DFT results

| formula | case | method | remark | Hf 4f7/2 BE shift from the substrate signal [eV] |
|---|---|---|---|---|
| amorphous HfO2 with 6.7 F atoms/nm² | surface Hf atom (bonded to 3 O and 3 F, and to O of the adsorbate; 2.7 Å below the adsorbate-free surface's top heavy atom) beside intact adsorbed Mo(CO)6, θ = 0.84 nm⁻² | HSE06 ΔSCF on r2SCAN+rVV10 geometries | its lab check passed, but had no case like this; one small patch, and a learned potential made the glass; the surface is metastable, as it has a lower form; less sure for a transition metal in a compound | 0.86 |